DFT results

PBEsol at r2SCAN's lattice run on 4H-SiC (P63mc), As-on-Si substitution neighboring a Cl-on-C substitution, 4H host, defect with charge +2 and Cs point-group symmetry finished: mean separation of the defect's chlorine atom from 3 neighbouring silicon atoms = 2.249 Å